Simulation summary

According to PBEsol on HSE06 geometries, substitutional indium neighboring substitutional tin in diamond cubic Si (charge 0, spin 1/2, about C3v symmetry, nucleus: In with 3 Si at 2.51 Å and 1 Sn at 2.80 Å, part of the defect, 2.8 Å from the atom with the most spin) (remark: the isotropic part lacks core polarization) has a ¹¹⁵In isotropic hyperfine constant of 4.36 MHz and an axial hyperfine parameter b for indium-115 (with A∥ = a + 2b) of 56.2 MHz. At the rev-vdW-DF2 level, an adlayer of atomic N on Si-terminated HfSi(210) (axes b < c < a) (1.07 nm² cell) shows a WF at 0.9 per nm² of 4.57 eV, a mean net charge per adsorbate from Bader analysis, coverage 0.9 per nm² of -1.80 e, a WF at 3.7 per nm² of 4.94 eV, a mean net charge per adsorbate from Bader analysis, coverage 3.7 per nm² of -1.79 e, a WF at 5.6 per nm² of 5.16 eV and a mean net charge per adsorbate from Bader analysis, coverage 5.6 per nm² of -1.82 e. According to LAK + Boltzmann transport with a constant mean free path, RhGe in Pnma (r²SCAN meta-GGA geometry, axes labelled c, a, b from longest to shortest) (remark: the same calculation in r2SCAN missed its lab check; a component's sign depends on the scattering that is assumed; so anisotropic that a polycrystal's value can lie far from the mean) has an ordinary Hall effect (OHE) coefficient in a weak a-axis magnetic field at 295 K (negative for electrons) of 4.05 ×10⁻¹⁰ m³/C, an ordinary Hall coefficient R0 at 295 K in a weak field parallel to b (negative for electron-like carriers) of -0.981 ×10⁻¹⁰ m³/C, a RH (ordinary, B → 0, B ∥ c, T = 295 K, negative if electron-like) of 4.73 ×10⁻¹⁰ m³/C and a direction-averaged ordinary low-field Hall coefficient RH at 295 K (negative for electrons) of 2.60 ×10⁻¹⁰ m³/C. At the optB88-vdW//rev-vdW-DF2 level, CF2CO adsorbed on the Ru (0001) facet (remark: the same calculation in rev-vdW-DF2 missed its lab check on binding energies) shows a ΔG_ads (harmonic approximation, 200 °C, 10 Pa) of -1.82 eV, a ΔG_ads (harmonic approximation, 300 °C, 10 Pa) of -1.53 eV and a ΔG_ads (harmonic approximation, 400 °C, 10 Pa) of -1.24 eV. At the transition-state theory on optB88-vdW//r2SCAN+rVV10 level, the reaction [C2H3O2]* + MoCl5 → Cl* + [C2H3O2]MoCl4 at a full inhibitor layer of acetic acid (bound by AcOH + OH* → C2H3O2* + H2O; 3.4 per nm²) on amorphous SiO2 with 4.1 OH per 100 Å² of surface (surface cell area 1.45 nm², p = 10 Pa) (remark: not checked against measurements; from a constrained structure, not a true saddle; one patch of a glass that a learned potential made; the slab has a lower form; with estimated vibrations) shows a log10 of the site-normalised net rate (s⁻¹) at 250 °C, parallel reactions not considered of -5.6, a log10 of the site-normalised net rate (s⁻¹) at 400 °C, parallel reactions not considered of -4.5 and a log10 of the site-normalised net rate (s⁻¹) at 550 °C, parallel reactions not considered of -3.8. At the r2SCAN+rVV10 level, RuCpEt(CO)2 adsorbed on bare RuO2(110) (undissociated, 0.85 molecules/nm²) (remark: the slab's magnetism is unchecked; the slab's magnetism is probably much exaggerated) shows a shortest bond from adsorbate C to surface Ru of 2.60 Å, a shortest bond from adsorbate O to surface Ru of 2.25 Å, a largest change in ruthenium-carbon bond length on adsorption of -0.024 Å, a largest change in carbon-hydrogen bond length on adsorption of 0.016 Å and a largest change in carbon-oxygen bond length on adsorption of 0.015 Å. According to r2SCAN+rVV10, BCl3 adsorbate on a clean InP(110) substrate (undissociated, 0.68 molecules/nm²) has a shortest bond from adsorbate B to surface P of 2.00 Å and a largest change in boron-chlorine bond length on adsorption of 0.168 Å. According to ωB97M-V//r2SCAN+rVV10, CF3I adsorbed on hydroxylated α-Al2O3(0001), with 15.3 bridging OH per nm² (coverage 0.73 per nm², intact) (remark: not checked against measurements) has an E_slab+ads − E_slab − E_ads,free of -0.54 eV. At the ωB97M-V/C-PCM//B3LYP-D4 level, cleavage of the Si–O bond in Si(CH3)(OH)2-OSiH3, a molecular model of low-k organosilicate glass, by the H2PO4⁻ ion in water (explicit solvation by 3 further H2O, 1 mol dm⁻³ etchant, by an associative mechanism) (remark: this method missed its lab check; the change with temperature is unreliable) shows a common logarithm of the transition-state theory (TST) rate per bond per second in 1 molar etchant at 80 °C of 1.5 and a common logarithm of the transition-state theory (TST) rate per bond per second in 1 molar etchant at 160 °C of 1.9. At the optB88-vdW//rev-vdW-DF2 level, Al(CH3)2Cl on Al/Ni-terminated NiAl(110) (remark: the same calculation in rev-vdW-DF2 missed its lab check) shows a chemisorption or physisorption energy (negative if bound) of -1.21 eV and a formation energy w.r.t. Al(s) + CH4(g) + HCl(g) + H2(g) of -1.28 eV. According to r2SCAN+rVV10, the reaction PH3(g) → PH2* + H* (dissociative adsorption; PH2 goes to the Ga atom and H to the As atom) at two bonded surface atoms (bare Ga and bare As) on GaAs(110) clean surface (1.35 nm² supercell) (remark: not checked against measurements) has a reactant adsorption energy (negative if bound) of -0.82 eV and a product energy referenced to the separated reactants of -0.56 eV. At the ωB97M-V//PBE0-D3(BJ) level, the gas-phase reaction InCl2(acac) → InCl(acac) + Cl (acac: acetylacetonato) (remark: not checked against measurements) shows a BDE at 298 K of 392.1 kJ/mol, a G(products) − G(reactants) at 298 K and 1 bar of 350 kJ/mol, a G(products) − G(reactants) at 500 K and 1 bar of 319 kJ/mol and a G(products) − G(reactants) at 700 K and 1 bar of 289 kJ/mol. According to r2SCAN, a Zn atom (with a share of the trapped electrons; neighbours O at 1.94, 2.06 and 2.15 Å; nearest metal Ga at 2.44 Å; 1.74 Å from the defect) at an O vacancy (charge 0; the missing O was bonded to 1 In, 1 Ga and 2 Zn; nearest metals Zn at 1.7 Å, Ga at 1.8 Å, Zn at 2.3 Å, In at 2.4 Å and Zn at 2.9 Å) in amorphous InGaZnO4 cooled from the melt at 3 K/ps (remark: such values missed their lab check; a learned potential made the glass) has a C_Q (e²qQ/h) of ⁶⁷Zn of 22.9 MHz and an EFG asymmetry parameter η of 0.66. At the RPBE level, Ru_Al at the Σ5 (210)[001] STGB in L1₂ Al3Sc (one segregated atom for every 1.12 nm² of boundary) (remark: not checked against measurements) shows a segregation energy at the most stable site, relative to a substitutional site in bulk Al3Sc (negative = favorable segregation) of -0.85 eV. At the ωB97M-V/SMD//B3LYP-D4 level, the first transition state in the aqueous cleavage of the Si-Si bond of Si(OH)F-Si on an edge of a ten-atom cage cut from silicon and capped with H, as on a (100) face (a cluster model of silicon) by OH⁻ (3 further explicit waters, etchant at 1 mol/L, associative path; at this point: Si-O forms and H transfer) shows a bond order (Wiberg) of the Si–Si linkage to the departing fragment of 0.90, an IAO net charge q(Si) of the central atom of 1.17 e, a leaving Si atom charge (IAO) of -0.03 e and a Wiberg bond order (WBO) of the forming silicon–oxygen bond of 0.21. At the r2SCAN level, Al interstitial in a-InGaZnO4 (Fermi level at the middle of the band gap) (remark: not checked against measurements; a learned potential made the glass) shows a q of the most stable charge state of 3 e.